reaction MoClBr(g) + e⁻ → MoCl⁺(g) + Br(g) + 2e⁻ | CCSD(T)//ωB97X-D3(BJ) (remark: not checked against measurements) | thermochemical reaction threshold ΔE(0 K): 11.46 eV
β-Si3N4(0001) with a mixed termination of 6.0 NH2 nm⁻² and 6.0 NH nm⁻², etch step (*N)2(*NH)SiF + HCl(g) + NH3(g) → (*N)2SiClF···*NH2 + NH3(g) (HCl adding across the Si-N back bond (to *NH), with NH3 as the proton's relay), simulation cell of 1.50 nm² | HSE06-D3(BJ)//r2SCAN+rVV10 (remark: r2SCAN+rVV10 missed its lab check on barriers; a higher saddle may lie on the way; the saddle covers only a later part of the step) | activation energy barrier with the start of the path taken as zero: 2.55 eV | barrier height relative to the separated reactants: 1.23 eV
gas-phase dissociative ionization e⁻ + SiMe3(OMe) → SiMe3⁺ + OCH3 + 2 e⁻ | r2SCAN-D4//ωB97X-D3(BJ) (remark: not checked against measurements) | thermochemical reaction threshold ΔE(0 K): 10.99 eV
amorphous Al2O3 capped with amorphous HfO2, Hf atom (bonded to 6 O at 1.93 to 2.79 Å; 2.5 Å from the defect's centre; 1.1 Å into the amorphous HfO2 from the interface) at an O vacancy (charge +2; 1.0 Å into the amorphous Al2O3 from the interface) in a stack | PBEsol ΔSCF on HSE06 geometries (remark: atoms' shifts narrowly missed their lab check; one small model of the interface; includes a wider rearrangement of the stack; the frozen core made Hf's shifts 21% too large in test molecules) | Hf 4f BE shift vs. the same atom without the defect: 0.35 eV | initial-state contribution to the Hf 4f core-level shift relative to the same atom without the defect: 0.37 eV | Hf 4f chemical shift due to final-state effects, relative to the same atom in the defect-free system: -0.02 eV
gaseous MgH(NEtMe), name: (ethylmethylamido)hydridomagnesium | ωB97M-V//ωB97X-D3(BJ) | cation relaxation energy (E_relaxed − E_neutral geometry): -0.24 eV
O2* on bixbyite In2O3(111) fluorinated with 3.4 bridging F per nm², molecular adsorption, coverage 0.56 nm⁻² | ωB97M-V//r2SCAN+rVV10 (remark: not checked against measurements) | ΔE_ads (negative means binding): -0.22 eV
amorphous Ga2O3, Ga atom (bonded to 5 O at 1.86 to 1.99 Å), melt-quench model no. 1, without defects | LAK on r2SCAN geometries (remark: such values missed their lab check; a learned potential made the glass; the sign means little, as η is near 1) | C_Q(⁷¹Ga): 21.7 MHz
Ca + Ni system (two neutral atoms in free space), lowest electronic state found, interaction energy divided by the bare nuclear Coulomb repulsion | scalar-relativistic r2SCAN (remark: not checked against measurements) | ratio of the interatomic potential to the unscreened nuclear Coulomb repulsion at 0.2 Å: 0.259 | ratio of the interatomic potential to the unscreened nuclear Coulomb repulsion at 0.25 Å: 0.199 | ratio of the interatomic potential to the unscreened nuclear Coulomb repulsion at 0.3 Å: 0.153 | ratio of the interatomic potential to the unscreened nuclear Coulomb repulsion at 0.35 Å: 0.120 | ratio of the interatomic potential to the unscreened nuclear Coulomb repulsion at 0.4 Å: 0.0967 | ratio of the interatomic potential to the unscreened nuclear Coulomb repulsion at 0.45 Å: 0.0795
gas-phase dissociation Zn(CH2Ph)Cl → Zn(CH2Ph) + Cl | B2GP-PLYP-D3(BJ)//ωB97X-D3(BJ) (remark: not checked against measurements) | bond dissociation energy D_0: 4.50 eV
H3PO4 attack on a Si(OSiH3)F2-OSiH3 cluster representing SiO2 with Si–O bond rupture in aqueous medium, extra explicit waters: 3, etchant: 1 M, mechanism: associative | DLPNO-CCSD(T)/CBS//B3LYP-D4 plus ωB97M-V/SMD solvation (remark: this method missed its lab check) | Gibbs free energy of activation ΔG‡ at 25 °C for the greatest climb from the reactants or any previously reached minimum: 71.8 kJ mol⁻¹ | log10(k_Eyring/s⁻¹) per bond at 25 °C with 1 mol/L etchant: 0.2
Yb-doped polar orthorhombic ZrO2 (Pca2₁) with Yb on 18.8% of cation sites and charge-compensating vacancies on 4.69% of O sites, mechanically free, single Zr26Yb6O61 SQS, monodomain, long axis as 1, polarization as 3, sign of P taken from the fluorite reference | DFT (r2SCAN) (remark: not checked against measurements; the polar phase is strongly distorted; functionals disagree widely) | piezoelectric stress constant e33: 0.24 C m⁻²
bare Pt(111), reaction MoO2Br2 → MoO2Br* + Br*, 1.07 nm² cell | r2SCAN+rVV10 (remark: this method missed its lab check on barriers; its electronic state is in doubt; the adsorbed molecule has a nearly broken bond) | barrier height measured from the adsorbed state: 0.92 eV
amorphous indium gallium zinc oxide with an atomic ratio of In:Ga:Zn = 3:1:2, In atom (bonded to 5 O at 2.08 to 2.23 Å), melt-quench model no. 4, without defects | LAK on r2SCAN geometries (remark: such values missed their lab check, which had only other elements; a learned potential made the glass; the sign means little, as η is near 1) | QCC C_Q for In-115: -140 MHz
MoP (P-6m2) | DFT (PBEsol) | a: 3.207 Å | unit-cell edge length c: 3.173 Å; vs lab value: a = 3.23, c = 3.2 Å (WC type)
rhodium incorporated at one lattice site of the aluminum plane that terminates the (001) surface of theta-phase CuAl2, off-site relaxation of Rh | RPBE on rescaled rev-vdW-DF2 geometries (remark: the same calculation in rev-vdW-DF2 missed its lab check on pure metals) | formation energy of substitutional Rh on the Al site (referenced to the elemental solids): -0.88 eV | energy of segregation from the corresponding site 4.7 Å deep to this site (negative if favorable): 0.00 eV
gaseous W(PF3), name: (trifluorophosphine)tungsten | ωB97M-V//ωB97X-D3(BJ) (remark: a ground state's spin is unsure) | cation relaxation energy (E_relaxed − E_neutral geometry): -0.52 eV | anion energy change on optimisation from the neutral molecule's geometry: -0.13 eV
perovskite SrTiO3:Y,Ta (1 Y_Ti + 1 Ta_Ti per 4 f.u.), lowest-energy configuration found, zero stress, space group P1, pseudocubic axes with a ≤ b ≤ c | DFT (LDA) (remark: the same calculation in PBEsol on the r2SCAN+rVV10 structure missed its lab check) | high-frequency dielectric constant along a: 5.13 | optical dielectric constant along the b axis: 5.00 | high-frequency dielectric constant along c: 5.01
gaseous PH2Cl, name: chlorophosphine | CCSD(T)//ωB97X-D3(BJ) (remark: not checked against measurements) | adiabatic ionization energy: 9.68 eV | electron affinity (adiabatic): 0.63 eV | anion vertical detachment energy: 2.37 eV
Pca2₁ ZrO2 with Lu on 3.12% and Nb on 3.12% of the cation sites, fully relaxed Zr30LuNbO64 supercell, one special quasi-random structure | hybrid DFT (HSE06) | one third of the trace of the static dielectric tensor at fixed strain: 25.2 | static dielectric tensor component ε11 at fixed strain, with 1 along the long axis a: 21.3 | static dielectric tensor component ε22 at constant strain: 27.3 | static dielectric constant parallel to the polarization axis c at constant strain: 27.1
amorphous Al2O3 with 7.2 OH per nm², reaction O-H* + Ru(EtCp)2 → O-Ru(EtCp)* + EtCpH (Ru(EtCp)2 = bis(ethylcyclopentadienyl)ruthenium) at a full inhibitor layer of (dimethylamino)trimethylsilane (bound by SiMe3(NMe2) + H* → SiC3H9* + C2H7N; 2.7 per nm²), 1.11 nm² cell, gas at 10 Pa | transition-state theory on HSE06-D3(BJ)//r2SCAN+rVV10 (remark: not checked against measurements; a higher saddle may lie on the way; from a constrained structure, not a true saddle; one patch of a glass that a learned potential made; the slab has a lower form; with estimated vibrations) | log10 of the net rate per site in s⁻¹ at 150 °C, for this reaction in the absence of competing ones: -39.1 | log10 of the net rate per site in s⁻¹ at 250 °C, for this reaction in the absence of competing ones: -32.1 | log10 of the net rate per site in s⁻¹ at 350 °C, for this reaction in the absence of competing ones: -27.4
amorphous indium gallium zinc oxide with an atomic ratio of In:Ga:Zn = 1:2:1, O atom (bonded to 1 In, 1 Ga and 1 Zn; 3.32 Å from the defect) at interstitial H (charge -1; as H on metal; nearest metals In at 1.8 Å, In at 2.6 Å, In at 3.2 Å, In at 3.4 Å and Ga at 3.4 Å) | DFT (r2SCAN) (remark: such values missed their lab check; a learned potential made the glass; usually not the lowest form at this charge) | ¹⁷O C_Q: 4.76 MHz | electric-field-gradient (EFG) asymmetry η: 0.43
amorphous SiOₓ with x = 1.5 (modelled as Si44O66), reaction Si-O + H2O → Si-OH + H-O of one molecule with one Si-O bond, at one 1.6 Å bond picked as typical, with the attacked Si bonded to 4 O, and the leaving O to 2 Si at an angle of 156° to the bond | r2SCAN on r2SCAN+rVV10 geometries (remark: the same calculation in r2SCAN+rVV10 missed its lab check on reaction energies; the glass is a bond-switching model; the attacked bond doesn't fully break) | energy change on reaction, starting from the free gas and the gas-free glass (negative when favoured): 0.56 eV
5-atom W cluster on clean Si(100), p(2×2) asymmetric-dimer reconstruction, energetically preferred flat adsorption geometry | r2SCAN+rVV10 (remark: an atom lies within the surface; the flat form isn't level) | minimum W–W distance within the cluster: 2.49 Å | closest contact with a surface Si atom: 2.49 Å | Σq_Bader over the cluster atoms: 1.14 e | net spin magnetization of the cluster by Hirshfeld partitioning: 0.0 μ_B | adhesion energy of the cluster to the support, without cluster relaxation energy (positive = attractive): 15.27 eV
the gas-phase dissociation Cu(NEt2)⁺ → Cu⁺ + NEt2 | ωB97M-V//ωB97X-D3(BJ) (remark: not checked against measurements) | energy of dissociation at 0 K: 3.14 eV
N(CH3)2 adsorbed on Si-terminated tetragonal MoSi2(112) precovered with 15.7 Si per nm², 1.65 nm² cell | rev-vdW-DF2 (remark: the surface itself rearranges; the layer rearranges into a lower form than its reference; the search may have missed a lower arrangement of the layer; the layer is metastable) | nearest-neighbour N_ads–Si_surf distance: 1.73 Å | longest C-H bond length in the adsorbate: 1.11 Å | intramolecular C–N bond length of the adsorbed species: 1.46 Å
gas-phase reaction MoHCp(CO)3 → MoCp(CO)3 + H | rev-vdW-DF2//PBE0-D3(BJ) (remark: not checked against measurements) | ΔH_rxn at 298 K: 286.2 kJ mol⁻¹
bare Mo(110), reaction MoO2(acac)2 → MoO2(acac)2* (between the inhibitors; MoO2(acac)2 = bis(acetylacetonato)dioxomolybdenum) at a full inhibitor layer of bis(dimethylamino)dimethylsilane (bound by SiMe2(NMe2)2 → SiC6H17N2* + ½ H2; 2.0 per nm²), 1.54 nm² cell | optB88-vdW//r2SCAN+rVV10 (remark: not checked against measurements; the inhibitors move aside, over an unknown barrier) | ΔEr for forming the adsorbed products from the non-interacting reactants: -1.65 eV
wurtzite indium nitride (P63mc, No. 186), gallium on the indium site, 1 × 10²⁰ neutral defects per cubic centimeter | PBEsol (partly with r2SCAN force constants) + T-matrix and Boltzmann transport (remark: the same calculation in r2SCAN missed its lab check; the host's gap nearly or wholly closes in this functional) | mean phonon relaxation rate due to defect scattering at 0.5 THz: 0.0078 ns⁻¹ | mean phonon relaxation rate due to defect scattering at 1 THz: 0.13 ns⁻¹ | mean phonon relaxation rate due to defect scattering at 1.5 THz: 0.73 ns⁻¹ | mean phonon relaxation rate due to defect scattering at 2 THz: 2.6 ns⁻¹ | mean phonon relaxation rate due to defect scattering at 3 THz: 26 ns⁻¹ | mean phonon relaxation rate due to defect scattering at 4 THz: 49 ns⁻¹
4H-silicon carbide (P63mc, No. 186), complex of oxygen on the carbon site and the carbon vacancy, 4H polytype, charge -1, spin 1/2, on the hexagonal site of C and the quasi-cubic site of C, about Cs symmetry, nucleus: Si with 3 C at 1.89 to 1.94 Å and 1 Si at 2.30 Å, 2.3 Å from the atom with the most spin | r2SCAN on HSE06 geometries (remark: the isotropic part lacks core polarization) | isotropic hyperfine constant a(²⁹Si): 28.0 MHz | axial component b of the ²⁹Si hyperfine tensor (A∥ = a + 2b): 1.99 MHz
amorphous InGaZnO4 (cooled at 270 K/ps), In atom (bonded to 6 O; 3.83 Å from the defect) at an O vacancy holding one H (charge +1; as H on metal; the missing O was bonded to 1 In, 1 Ga and 2 Zn; nearest metals Ga at 1.9 Å, Zn at 2.0 Å, In at 2.1 Å, Zn at 2.6 Å and Ga at 3.5 Å) | DFT (r2SCAN) (remark: such values missed their lab check, which had only other elements; a learned potential made the glass) | QCC C_Q for In-115: -219 MHz | electric-field-gradient (EFG) asymmetry η: 0.85
trivalent silicon defect (bonded to two Si and one O) capped with H near the (001) Si/Al2O3 interface, 0.6 Å deep in Si, interface 1, top Al2O3/Si(001) interface | HISS (remark: one site in one model; a lower structure may be missing; the same calculation in HSE06 missed its lab check) | energy of passivation with H2 molecules as the source or sink of atoms (EF midway between the Si VBM and CBM, negative if exothermic): -1.26 eV
bare Ru(0001) against amorphous Si3N4 having 4.3 NH2 and 4.3 NH sites per nm², initial uptake of bis(ethylcyclopentadienyl)ruthenium after the inhibitor (dimethylamino)trimethylsilane (100 Pa; a full layer wherever it stays), precursor partial pressure 10 Pa | transition-state theory on rev-vdW-DF2//r2SCAN+rVV10 (no better than guessing on published processes) (remark: this method missed its lab check on sticking probabilities; first steps on ideal surfaces, not a film's selectivity; one patch of a glass that a learned potential made; the slab has a lower form; this approach missed its lab check on selectivity; uptake on Ru(0001) is rough; uptake on Si3N4 is rough) | lg of the substrate-to-substrate uptake rate ratio, Ru(0001) divided by Si3N4, T = 150 °C: 17.4 | lg of the substrate-to-substrate uptake rate ratio, Ru(0001) divided by Si3N4, T = 250 °C: 14.0 | lg of the substrate-to-substrate uptake rate ratio, Ru(0001) divided by Si3N4, T = 350 °C: 11.6